At the DFT (r2SCAN) level, CuPtFeCrW4 (space group Pma2, #28) shows a mean atomic volume of 14.6 Å3/atom.
At the DFT (PBEsol) level, Rh2Fe2YLaGeSi3 (space group P4mm, #99) shows a logarithmic average phonon frequency ω_log of 20.5 meV and an electron–phonon coupling constant times mean square phonon energy of 139 meV².
According to r2SCAN+U+rVV10, SnCoF7 (space group P21, #4) has a volumetric mass density of 4.86 g/cm³ and a decomposition energy (negative if stable) of 37 meV per atom.
According to r2SCAN+U, the (11-23) surface of Ni5O8 (space group R-3m) has a surface energy of 1.49 J m⁻².
According to DFT (r2SCAN), NaReSiO6 (space group P21/c) has a mean atomic volume of 14.6 Å3/atom.
According to PET-MAD, harmonic, on a structure that the potential relaxed and DFT didn't, Pt3Y2Si (space group Pc, #7) has a wavenumber of the lowest-lying q = 0 optical phonon computed with an ML potential (negative for an unstable mode) of 51 cm^-1, a highest zone-centre mode wavenumber from an ML force field neglecting LO/TO splitting of 379 cm^-1, a MLIP-predicted frequency of the softest cell-doubling mode (negative for an unstable mode) of 42 cm^-1, a frequency of the most unstable phonon mode with a machine-learned interatomic potential (negative, or 0 if all modes are stable) of 0 cm^-1, a maximum phonon frequency (machine-learning potential) of 380 cm^-1 and a mean phonon frequency ⟨ω⟩ (MLIP) of 148 cm^-1.
At the r2SCAN+rVV10 level, RuSF2 (space group P21/c) shows a volumetric mass density of 4.98 g/cm³, a decomposition energy (negative if stable) of 146 meV per atom, a crystal binding energy relative to isolated atoms of 4.23 eV/atom and a total DOS at the Fermi energy of 0.31 per eV per atom.
At the DFT (r2SCAN) level, the (100) surface of Co6Al19 (space group C2/m) (no spin) shows a surface energy of 1.39 J m⁻².